DFT results

LaTaGe, (100) slab, film thickness ~8 Å, plane indexed on the ordered lattice, Ce replacing the outermost La atoms by GGA-PBEsol (remark: doubtful) => density of states within about 0.2 eV of the Fermi level 1.984 states/eV per atom